First-principles data

r²SCAN ΔSCF on r²SCAN+rVV10 geometries gives a C atom (in a molecule with no bond to the surface; bonded to 2 H and 2 C) of intact adsorbed (3-aminopropyl)triethoxysilane on hydroxylated α-Al2O3(0001) (15.3 bridging OH/nm²) (adsorbed at an areal density of 0.73/nm²) (remark: not checked against measurements) a core-level C 1s binding-energy shift (relative to C bonded to 2 H and 2 C in gaseous APTES) of -0.17 eV, an initial-state part of the C 1s shift (relative to C bonded to 2 H and 2 C in gaseous APTES) of 0.55 eV and a final-state (screening) part of the C 1s shift (relative to C bonded to 2 H and 2 C in gaseous APTES) of -0.72 eV. HSE gives Sr_Al in wurtzite aluminum nitride in P63mc (charge +1, spin 1, about Cs symmetry, nucleus: Al with 4 N at 1.85 to 1.94 Å, 1.94 Å from the atom with the most spin, mean of 2 alike) (remark: the isotropic part lacks core polarization) a ²⁷Al isotropic hyperfine coupling constant of -10.1 MHz and a b(²⁷Al) = (A_∥ − A_iso)/2 of 0.40 MHz. HSE gives Na_Sb in stibnite (antimony sulfide) (4c Wyckoff site, 6 S neighbors, mean distance 2.84 Å) a maximum stable charge state, q_max of 2 e. HSE gives Mn_i in luzonite Ga0.75Al0.25As in P-43m (ordered compound, μ_i set to the pure elements) (remark: a lower state may be missing; a hybrid suits this metal reservoir poorly; not checked against measurements) a formation energy (E_F = E_g/2) of 1.10 eV, a favored charge state for the Fermi level at the gap center of 2 e, a ΔE_f(q = +2) with the Fermi energy at the VBM of -0.57 eV and a ΔE_f(q = +1) with the Fermi energy at the VBM of 0.68 eV. r²SCAN predicts that an O atom (bonded to 3 In and 1 Zn; 2.39 Å from the defect) at an O vacancy (charge 0; the missing O was bonded to 3 In and 1 Zn; nearest metals Zn at 1.5 Å, In at 2.1 Å, In at 2.1 Å, In at 2.6 Å and In at 3.5 Å) in a-In–Ga–Zn–O with cation ratio In:Ga:Zn = 2:1:1 (remark: such values missed their lab check; a learned potential made the glass; it may ionize in a larger cell; the sign means little, as η is near 1) has a nuclear quadrupole coupling constant C_Q of ¹⁷O of -3.62 MHz and a quadrupole asymmetry parameter η of 0.94. r²SCAN ΔSCF on r²SCAN+rVV10 geometries predicts that an N atom (bonded to 2 C and Si, and to Ga of the surface) of intact adsorbed SiH2(NEt2)2 on amorphous InGaZnO4 with 6.9 OH per nm² (coverage 0.43 per nm²) (remark: not checked against measurements; one small patch, and a learned potential made the glass; the surface is metastable, as it has a lower form; at best metastable, as a reacted form is lower; a bond of the surface opens) has a N 1s ΔE_B vs. gas-phase BDEAS N bonded to 2 C and Si of 0.00 eV, an initial-state part of the N 1s shift (relative to N bonded to 2 C and Si in gaseous SiH2(NEt2)2) of 1.37 eV and a final-state (screening) part of the N 1s shift (relative to N bonded to 2 C and Si in gaseous SiH2(NEt2)2) of -1.37 eV. RPBE gives the (Mo_Ag–Va_Ag) defect complex in 3C-elemental silver (ground-state configuration along the migration path) (remark: a rival form or path lies close; the same calculation in PBEsol missed its lab check) a V_rel of -4.2 Å³. TASK gives an O vacancy with added NH near the a-SiO2/a-InGaZnO4 interface (6.4 Å from interface 1 on the amorphous InGaZnO4 side) (remark: one site in one model; a metastable level in HSE06; the glass itself may hold the carrier; the passivant doesn't stay bonded at the defect; includes a wider rearrangement of the stack; an unsure charge correction; the same calculation in HSE06 missed its lab check) an E_t − E_v (+5/+4), a-InGaZnO4 of 0.04 eV and an E_t − E_v (+4/+3), a-InGaZnO4 of 0.40 eV.